Calculated properties

formula & case & functional & directionally averaged electron mobility at 300 K [cm2/V·s] & electron mobility μ_n (avg. in strained plane, T = 300 K) [cm2/V·s] & μ_n (300 K, normal to strain plane) [cm2/V·s] & p-type carrier mobility at 300 K (orientational average) [cm2/V·s] & μ_h (strain-plane average, 300 K) [cm2/V·s] & hole mobility perpendicular to the strained plane at 300 K [cm2/V·s] \\
\hline
Janus SnSSe & +3% biaxial strain in the (0001) plane & PBEsol on HSE06 bands + SOC & 96.63 & 90.33 & 109.2 & 49.05 & 21.69 & 103.8 \\